Calculated properties

Crystal & Case & Functional & Height of the Al atom above its initial position at 75.3 fs [Å] & Height of the Al atom above its initial position at 93.3 fs [Å] & Height of the Al atom above its initial position at 120.3 fs [Å] & Height of the Al atom above its initial position at 150.3 fs [Å] \\
\hline
initially bare Al(111), then modified (added O: 1.2 per nm²) & recoil ejection of Al from the surface, kick along the outward normal to the Al atom, which has 9 Al-Al and 1 Al-O bonds to the surface and lies 0.76 Å below the highest atom, 0.83 nm² cell at 0 K, one trajectory after a recoil of 5.224 eV & r2SCAN molecular dynamics & 3.54 & 4.01 & 4.55 & 5.03 \\